Calculated properties

[DFT (PBEsol)] monoclinic K₂Au₂ICl₃ in Cm (remark: doubtful: the cell and its end members may not have kept one structure): energy of mixing ΔE_mix (reference states: KAuCl₂ and KAuI₂, both in space group R3̄m) = 0.419 meV/atom